Computed values

[PBE] YbNbO4 (C2/c): density = 7.41 g/cm³, energy above competing phases = -58 meV/atom, cohesive energy = 6.40 eV/atom, states at Fermi level = 0.57 per eV per atom
[PBEsol] shcherbinaite (V₂O₅): density = 3.40 g/cm³ [measured: density = 3.357 g/cm³]